Simulation summary

[TPSS] rock-salt ScN, +1% equibiaxial strain in (001), other strain components zero (remark: doubtful: the gap is so narrow that the bands may be crossed or inverted): theoretical smallest direct gap = 1.025 eV [experiment: unstrained ScN (rock-salt, Fm-3m): smallest direct gap 2.1 eV]